| crystal | space group | case | measured | method | result |
|---|---|---|---|---|---|
| orthorhombic Zr2NiAl | Pmm2 | - | - | PET-OMat-S (machine-learned potential) | shear modulus (VRH average) 17.36 GPa; polycrystalline Young's modulus (Hill) 49.35 GPa; Poisson's ratio νH in the Hill approximation 0.421; polycrystalline P-wave velocity 4.545 km/s; S-wave velocity of the polycrystalline material 1.678 km/s; θD^el 216.2 K |
| B2AsSb | P-4m2 | -2.25% uniaxial strain along [001] | - | PET-OMat-S (machine-learned potential) | atomic volume 15.9 Å3/atom |
| rhombohedral Lu2YAlO6 | R-3 | - | - | DFT-PBEsol | θD^el 449.1 K |
| cubic Mn3Ga | Fm-3m | - | Mn3Ga (cubic D0_3, Fm-3m): saturation moment per atom 0.133 μB (film, 300 K, on V-buffered MgO, possible atomic disorder) | HISS | magnetic moment per atom 1.03 μ_B/atom |